Calculated properties

Calculations on cyclo[CH(SiCl$_{2}$)CHCHCHCH]* on Ni/Si-terminated NiSi(111) with rev-vdW-DF2 yield an adsorbate Si–C bond length of 1.89 Å and a maximum C–C bond distance in the adsorbate of 1.55 Å.